{"compound": "Li2AgSn", "space_group": "F-43m, cubic", "system": "neutral silver vacancy (V_Ag), supercell of 32 atoms", "method": "DFT (PBE)", "average outward displacement of the defect's nearest neighbors [angstrom]": -0.092, "largest displacement of a host atom [angstrom]": 0.104}
{"compound": "TiNbN2", "space_group": "P-6m2, hexagonal", "system": "neutral niobium-on-titanium antisite (Nb_Ti), supercell of 36 atoms", "method": "DFT (PBE)", "average outward displacement of the defect's nearest neighbors [angstrom]": 0.014, "largest displacement of a host atom [angstrom]": 0.017}
{"compound": "In4GaAlAs6", "space_group": "P1, triclinic", "system": "neutral aluminum-on-indium antisite (Al_In) (site 3 of 4), supercell of 24 atoms", "method": "DFT-LDA", "average outward displacement of the defect's nearest neighbors [angstrom]": -0.114, "largest displacement of a host atom [angstrom]": 0.126}
{"compound": "NbMoCr2Al2C2", "space_group": "P3m1", "system": "neutral C vacancy (next to 3 Cr and 3 Mo), 32-atom cell", "method": "DFT-LDA", "average outward displacement of the defect's nearest neighbors [angstrom]": -0.086, "largest displacement of a host atom [angstrom]": 0.094}
{"compound": "M'-YTaO4", "system": "neutral tantalum-on-yttrium antisite (Ta_Y), supercell of 24 atoms", "method": "DFT (PBE)", "average outward displacement of the defect's nearest neighbors [angstrom]": -0.046, "largest displacement of a host atom [angstrom]": 0.342}
{"compound": "Bi4S3Te3", "space_group": "Cm, monoclinic", "system": "neutral bismuth-on-sulfur antisite (Bi_S) (site 3 of 3), supercell of 30 atoms", "method": "PBE+D3(BJ)", "average outward displacement of the defect's nearest neighbors [angstrom]": 0.093, "largest displacement of a host atom [angstrom]": 0.157}
{"compound": "Al4SbAs3", "space_group": "P-43m", "system": "neutral Sb vacancy, 32-atom cell", "method": "DFT (PBE)", "average outward displacement of the defect's nearest neighbors [angstrom]": -0.336, "largest displacement of a host atom [angstrom]": 0.336}
{"compound": "TiSi", "space_group": "Cmmm, orthorhombic", "system": "neutral silicon-on-titanium antisite (Si_Ti), supercell of 32 atoms", "method": "DFT (PBE)", "average outward displacement of the defect's nearest neighbors [angstrom]": -0.019, "largest displacement of a host atom [angstrom]": 0.218}
{"compound": "Ge5SiN8", "space_group": "F-43m, cubic", "system": "neutral germanium vacancy (V_Ge) (4-fold site), supercell of 28 atoms", "method": "DFT (PBE)", "average outward displacement of the defect's nearest neighbors [angstrom]": 0.234, "largest displacement of a host atom [angstrom]": 0.244}
{"compound": "δ-Pd2Al3", "system": "neutral aluminum-on-palladium antisite (Al_Pd), supercell of 30 atoms", "method": "DFT (r2SCAN)", "average outward displacement of the defect's nearest neighbors [angstrom]": 0.051, "largest displacement of a host atom [angstrom]": 0.175}
{"compound": "InGaAl2O6", "space_group": "R3, rhombohedral", "system": "neutral gallium vacancy (V_Ga), supercell of 40 atoms", "method": "DFT (PBE)", "average outward displacement of the defect's nearest neighbors [angstrom]": 0.180, "largest displacement of a host atom [angstrom]": 0.270}
{"compound": "Zn5S3Se2", "space_group": "Cm", "system": "neutral S vacancy (site 3 of 3), 30-atom cell", "method": "DFT (PBEsol)", "average outward displacement of the defect's nearest neighbors [angstrom]": -0.229, "largest displacement of a host atom [angstrom]": 0.666}
{"compound": "GaAl5N6", "space_group": "Cm, monoclinic", "system": "neutral nitrogen vacancy (V_N) (site 6 of 6), supercell of 36 atoms", "method": "DFT (PBE)", "average outward displacement of the defect's nearest neighbors [angstrom]": -0.031, "largest displacement of a host atom [angstrom]": 0.077}
{"compound": "Sn3SiGe4", "space_group": "Cm, monoclinic", "system": "neutral germanium vacancy (V_Ge) (next to 3 Ge and 1 Si), -0.5% biaxial strain in the (11-20) plane of the ordered structure, 32-atom supercell", "method": "DFT (PBE)", "average outward displacement of the defect's nearest neighbors [angstrom]": -0.323, "largest displacement of a host atom [angstrom]": 0.669}
{"compound": "InAlO3", "space_group": "R32, rhombohedral", "system": "neutral indium-on-aluminum antisite (In_Al), supercell of 40 atoms", "method": "DFT (PBE)", "average outward displacement of the defect's nearest neighbors [angstrom]": 0.168, "largest displacement of a host atom [angstrom]": 0.231}
{"compound": "Cd3MgZn2S4Se2", "space_group": "P3m1, trigonal", "system": "neutral zinc-on-selenium antisite (Zn_Se) (next to 1 Mg and 3 Zn), supercell of 36 atoms", "method": "DFT (PBE)", "average outward displacement of the defect's nearest neighbors [angstrom]": 0.100, "largest displacement of a host atom [angstrom]": 0.196}
{"compound": "TaSiAs", "space_group": "P4/nmm, tetragonal", "system": "neutral silicon-on-tantalum antisite (Si_Ta), supercell of 24 atoms", "method": "DFT (r2SCAN)", "average outward displacement of the defect's nearest neighbors [angstrom]": 0.007, "largest displacement of a host atom [angstrom]": 0.098}
{"compound": "W4SSe7", "space_group": "P3m1, trigonal", "system": "neutral tungsten vacancy (V_W) (site 2 of 4), supercell of 36 atoms", "method": "PBE+D3(BJ)", "average outward displacement of the defect's nearest neighbors [angstrom]": -0.061, "largest displacement of a host atom [angstrom]": 0.063}
{"compound": "W3Ge2Si4", "space_group": "Fmm2", "system": "neutral Si vacancy (next to 4 Ge, 1 Si and 5 W), 27-atom cell", "method": "DFT (PBEsol)", "average outward displacement of the defect's nearest neighbors [angstrom]": -0.018, "largest displacement of a host atom [angstrom]": 0.209}
{"compound": "PtSeTe", "space_group": "P3m1, trigonal", "system": "neutral platinum-on-selenium antisite (Pt_Se), supercell of 27 atoms", "method": "DFT (PBEsol)", "average outward displacement of the defect's nearest neighbors [angstrom]": -0.013, "largest displacement of a host atom [angstrom]": 0.249}
{"compound": "Mg2Cd2SeTe3", "space_group": "Pmmm, orthorhombic", "system": "neutral selenium-on-tellurium antisite (Se_Te) (next to 2 Cd and 4 Mg), supercell of 32 atoms", "method": "DFT (r2SCAN)", "average outward displacement of the defect's nearest neighbors [angstrom]": -0.145, "largest displacement of a host atom [angstrom]": 0.402}
{"compound": "InAlPSb", "space_group": "R3m, rhombohedral", "system": "neutral aluminum-on-antimony antisite (Al_Sb), supercell of 28 atoms", "method": "DFT (PBE)", "average outward displacement of the defect's nearest neighbors [angstrom]": -0.065, "largest displacement of a host atom [angstrom]": 0.596}
{"compound": "Ge11Si", "space_group": "P3m1, trigonal", "system": "neutral germanium vacancy (V_Ge) (site 5 of 11), supercell of 48 atoms", "method": "DFT (PBE)", "average outward displacement of the defect's nearest neighbors [angstrom]": -0.284, "largest displacement of a host atom [angstrom]": 0.337}
{"compound": "Hf3ZrC3N", "space_group": "Pmmm, orthorhombic", "system": "neutral carbon vacancy (V_C) (next to 4 Hf and 2 Zr), supercell of 32 atoms", "method": "DFT (PBE)", "average outward displacement of the defect's nearest neighbors [angstrom]": 0.084, "largest displacement of a host atom [angstrom]": 0.092}